With r²SCAN, we obtain for He(i) diffusion in IrO2 (No. 136) (highest TS for [001] diffusion, He coordination: 4 O + 4 Ir) a lower vibrational energy ħω of He perpendicular to the migration path (host atoms fixed) of 106 meV and a vibrational quantum of He for the higher of two modes orthogonal to the reaction coordinate (rigid host) of 106 meV.